We ran rev-vdW-DF2 on N adatom on Ir(111) with 1.9 MeCp per nm² preadsorbed (surface cell area 1.61 nm²) (remark: this method missed its lab check on clean surfaces; the clean surface's cell may differ in width) and found that its change in adsorption energy relative to the clean surface (positive = weaker binding) is 0.08 eV. We ran RPBE//rev-vdW-DF2 on O adatom on Rh(211) precovered with 5.6 O atoms per nm² (surface cell area 1.78 nm²) (remark: the same calculation in rev-vdW-DF2 missed its lab check on clean surfaces; the layer rearranges into a higher form than its reference, and a lower one may exist; the clean surface's cell may differ in width) and found that its change in adsorption energy relative to the clean surface (positive = weaker binding) is 0.88 eV. When SiHCl$_{2}$ on the Si-terminated tetragonal WSi$_{2}$(112) surface at an initial F coverage of 14.5 atoms/nm² (surface cell area 1.24 nm²) is calculated with optB88-vdW//rev-vdW-DF2 (remark: the same calculation in rev-vdW-DF2 missed its lab check on clean surfaces; the surface itself rearranges; the layer rearranges into a higher form than its reference, and a lower one may exist; an adsorbed state may be short-lived; the layer has a lower arrangement that the search missed; may include a further rebuilding of the surface), the change in adsorption energy relative to the clean surface (positive = weaker binding) is 0.92 eV. We ran r²SCAN+rVV10//rev-vdW-DF2 on SiH$_{3}$CH$_{3}$ adsorbed on Co/Si-terminated CoSi(100) precovered with 1.3 iPr-amd per nm² (1.56 nm² cell, iPr-amd: N,N'-diisopropylacetamidinate) (remark: the same calculation in rev-vdW-DF2 missed its lab check on clean surfaces; it may split as it lands; the slab's lower magnetic state isn't used; the clean surface's cell may differ in width) and found that its change in adsorption energy relative to the clean surface (positive = weaker binding) is 0.08 eV.